Simulation summary

With HSE06 ΔSCF on r2SCAN geometries, we obtain for a Zn atom (neighbours O at 1.90, 1.98 and 2.06 Å; H at 1.62 Å; nearest metal Zn at 2.77 Å; 1.62 Å from the defect) at an O vacancy holding two H (charge 0; as two H on metals; the missing O was bonded to 2 In and 2 Zn; nearest metals In at 1.9 Å, In at 2.2 Å, Zn at 2.3 Å, Zn at 2.3 Å and Ga at 3.4 Å) in InGaZnO4 in a low-density amorphous state at 5.24 g/cm³ (remark: not checked against measurements; a learned potential made the glass) a Zn 2p XPS binding energy shift vs. the mean over Zn atoms in the defect-free film of -0.06 eV.
With transition-state theory on rev-vdW-DF2//r2SCAN+rVV10, we obtain for the reaction O-H* + HfI4 → O-HfI3* + HI at a full inhibitor layer of (dimethylamino)trimethylsilane (bound by SiMe3(NMe2) + H* → SiC3H9* + C2H7N; 2.8 per nm²) on amorphous SiO2 with 4.1 OH per nm² (1.45 nm² cell, gas at 10 Pa) (remark: not checked against measurements; an unconfirmed saddle; one patch of a glass that a learned potential made; the slab has a lower form; with estimated vibrations) a log10(r_net / s⁻¹) per site at 150 °C, competing reactions neglected of -21.8, a log10(r_net / s⁻¹) per site at 250 °C, competing reactions neglected of -17.9 and a log10(r_net / s⁻¹) per site at 350 °C, competing reactions neglected of -15.2.
With r2SCAN+rVV10, we obtain for the reaction Ru(dmpd)2 → C14H21Ru* + H* (by C-H scission; Ru(dmpd)2 = bis(2,4-dimethylpentadienyl)ruthenium) at a full inhibitor layer of butanethiol (bound by BuSH → C4H9S* + ½ H2; 5.7 per nm²), less one molecule per cell, on bare Ru(0001) slab (slab cell with a surface area of 1.57 nm²) (remark: an unconfirmed saddle) a reacting C–H bond distance at the saddle point of 1.77 angstrom, a reacting H–Ru bond distance at the saddle point of 1.80 angstrom and a reacting C–Ru bond distance at the saddle point of 3.43 angstrom.
Calculations on the band of the S-C stretch of CH2 bonded to C and S (mixed with the skeletal bend at CH2 bonded to C and S; one mode per cell) at the reacting site after the step EtSH → SEt* + H* (EtSH dissociates at a bond to H) on Cu(111) (clean) (A_cell = 0.9 nm²) with r2SCAN+rVV10 (remark: such values missed their lab check in r2SCAN+rVV10; the product may have lower forms) yield a harmonic vibrational frequency of 605 cm⁻¹ and a vibrational wavenumber in the harmonic approximation with hydrogen exchanged for deuterium of 568 cm⁻¹.
Calculations on Y_{Si} in diamond cubic Si (charge state +1, Y relaxed off-center) with r2SCAN (remark: rough, as its electronic state depends on the k-points) yield an Y displacement from the ideal lattice site of 0.88 angstrom.
Calculations on O_{i} in zinc-blende GaAs (defect charge -2, carrier-phonon scattering not included) with HSE06 (partly with r2SCAN force constants) + T-matrix and Boltzmann transport (remark: the same calculation in r2SCAN missed its lab check on dopants that give free carriers; the defect's scattering is probably a little low) yield a phononic thermal conductivity at room temperature with 1 × 10¹⁷ defects per cubic centimeter of 46.1 W/m-K, a κL at room temperature with 1 × 10¹⁸ defects/cm³ of 45.5 W/m-K, a lattice thermal conductivity κl (300 K, 1e19 defects/cm³) of 40.7 W/m-K, a phononic thermal conductivity at room temperature with 1 × 10²⁰ defects per cubic centimeter of 24.0 W/m-K and a lattice thermal conductivity κL (300 K, 1e21 defects/cm³) of 9.52 W/m-K.
Calculations on a free-standing (100) slab of tetragonal (P42/nmc) HfO2 with 8 cation layers (hkl in the 3.6 × 3.6 × 5.2 Å cell setting, 1 NH3/37 Å² adsorbed on each face) with r2SCAN+rVV10 (remark: not checked against measurements; it may have no barrier to the lower form; only metastable) yield a mean Bader charge of the cations in cation layer 1, counted inward from the surface and averaged over the two faces of 2.60 e, a mean Bader charge of the cations in cation layer 2, counted inward from the surface and averaged over the two faces of 2.67 e, a mean Bader charge of the cations in cation layer 3, counted inward from the surface and averaged over the two faces of 2.66 e and a mean Bader charge of the cations in cation layer 4, counted inward from the surface and averaged over the two faces of 2.67 e.
Calculations on Al_{V} in V2N in P-31m with PBEsol on r2SCAN geometries (remark: not checked against measurements) yield an Al impurity formation energy, referenced to bulk Al and bulk V of 1.28 eV.
With optB88-vdW//rev-vdW-DF2, we obtain for the formation of Mo(CO)5* and CO* from Mo(CO)6* on molybdenum (110) precovered with NH at an areal density of 4.6 × 10¹⁴ cm⁻² (lateral cell area: 1.75 nm²) (remark: the same calculation in rev-vdW-DF2 missed its lab check on clean surfaces' barriers; no saddle, as the path falls straight to the products) a peak energy of the proposed reaction pathway with respect to the adsorbed reactant of 0.14 eV and a barrier along the proposed path, relative to the gas-phase reactant of -4.12 eV.
Calculations on Pt on Si's site in MoSi2 in I4/mmm with r2SCAN + defect scattering theory (remark: not checked against measurements; only the initial slope, as a whole at.% may add far less; may not be converged with the cell's size) yield an isotropic average of the dilute-limit defect resistivity per at.% of 243 μΩ cm per at.%, a residual resistivity increase per at.% of defects along [100], dilute limit of 300 μΩ cm per at.% and a c-axis residual resistivity per atomic percent in the dilute limit of 130 μΩ cm per at.%.
With r2SCAN, we obtain for Mn at the Σ9 (221)[1-10] symmetric tilt grain boundary in fcc Rh (substituting on the most compressed Rh site, one solute atom per 0.87 nm²) (remark: this method missed its lab check) an impurity segregation energy with respect to the substitutional position in bulk Rh (negative = attractive) of -0.04 eV.
Calculations on dissociation of surface-bound cyclo[CH2CH2CH2CH2CH] into cyclo[CH2CH2CH2CHCH]* and H* on Al3Ti(110) terminated by Al with harmonic transition-state theory on rev-vdW-DF2 (remark: this method missed its lab check on barriers) yield a log10(k1/s⁻¹), forward step, T = 200 °C of 3.5, a log10(k1/s⁻¹), forward step, T = 300 °C of 5.1, a log10(k1/s⁻¹), forward step, T = 400 °C of 6.3 and a log10(k_rev/s⁻¹) at 300 °C, per site at unit coverages of 6.4.